Calculations on orthorhombic Cs₂SnBrI₃ [Immm] with r2SCAN+D3(BJ) yield a formation enthalpy of -1.53 eV per atom. With PBEsol0, we obtain for Ca3PbGe2O8 [C2] (remark: doubtful: the cell and its end members may not have kept one structure) an E_mix (ref. Ca₂GeO₄ and Pb₂GeO₄, both Fddd) of 9.749 meV/atom. With HSE06, we obtain for a neutral S vacancy (site 3 of 3) in Gd3CoAlS7 [P63] (24-atom cell, from the pure elements) (remark: doubtful: it includes the strain energy of another functional's geometry) an energy of formation of 2.07 eV. With PET-OMat-S (machine-learned potential), we obtain for hexagonal Ba₂SrCl₆ [P-62m] an isotropic shear modulus μ (Hill approximation) of 14.42 GPa, a Young's modulus (Voigt–Reuss–Hill average) of 37.88 GPa, an elastic constant C11 of 54.01 GPa, an elastic constant C12 of 29.67 GPa, an elastic constant C13 of 22.40 GPa and an elastic constant C33 of 49.28 GPa.